Calculated properties

Calculations on an adlayer of CH3C on Al/Cu-terminated η2-CuAl(001) (axes b < c < a) (in-plane cell area 1.23 nm²) with optB88-vdW//rev-vdW-DF2 (remark: not checked against measurements; the surface itself rearranges; at best metastable in rev-vdW-DF2) yield an average formation energy per adsorbate at a coverage of 9.7 nm⁻², relative to gas-phase CH4 and H2 of 2.75 eV. Calculations on the H_i-O_i defect pair in Mo (molybdenum) (space group #229) (supercell with 108 lattice sites) with r2SCAN (remark: not checked against measurements) yield an Eb of the most stable configuration found (Eb > 0 for attraction) of 0.183 eV. Calculations on gaseous BH(tBu)2 (name: bis(tert-butyl)borane) with binary-encounter-Bethe (BEB) theory on Hartree-Fock orbitals with an ωB97M-V threshold (remark: this method missed its lab check) yield a maximum total EI cross section of 23.4 Å². Calculations on the recoil ejection of F from the surface of initially bare α-Al2O3(0001), then modified (O replaced by 2 F: 0.7 per nm²) (kick along the outward normal to the F atom, which has 3 F-Al bonds to the surface and lies 2.33 Å below the highest atom, 1.37 nm² cell at 0 K, one trajectory after a recoil of 14.97 eV) with r2SCAN molecular dynamics yield a force pulling the F atom back toward the surface at 43.19 fs of 1.17 eV/Å and a force pulling the F atom back toward the surface at 52.34 fs of 0.69 eV/Å.